Computed values

With r2SCAN+rVV10, we obtain for the etch step (*Ge)(*GeH)(*Si)SiH + H(g) → (*Ge)(*Si)SiH2 + *GeH• (H• breaking the Si-Ge dimer bond, from the Si side) on (100)-(2×1) Si₀.₅Ge₀.₅ with one H on each dimer atom (initial bond lengths at one Si site: Si–H 1.49 Å, Si–Si 2.36 Å, Si–Ge 2.40 and 2.45 Å, cell area 1.22 nm²) (remark: one random arrangement of the alloy) a d_Si-H (new bond, product) of 1.49 Å.
With r2SCAN+rVV10, we obtain for the etch step (*Si)GeBr3 + HF(g) + H2O(g) → *SiH + GeBr3F(g) + H2O(g) (HF breaking the last Ge-Si back bond, with H2O as the proton's relay) on H-covered Si(111) with one adatom bound to each topmost Si (computational cell spanning 1.15 nm² in the surface plane) an equilibrium length of the product's new Si-H bond of 1.50 Å.
With r2SCAN+rVV10, we obtain for the etch step (*O)3SiF + H2(g) → (*O)2SiHF + *OH (H2 breaking the Si-O back bond) on amorphous SiO2 with 4.1 OH per nm² (at the Si that starts bonded to F at 1.58, O at 1.60, O at 1.61 and O at 1.63 Å, whose 1.63 Å bond breaks, 1.45 nm² cell) (remark: one patch of a glass that a learned potential made; one site of one small amorphous model; the reference surface relaxed to a lower form; the surface is metastable, as it has a lower form) an equilibrium length of the product's new Si-H bond of 1.46 Å and an equilibrium length of the product's new O-H bond of 0.97 Å.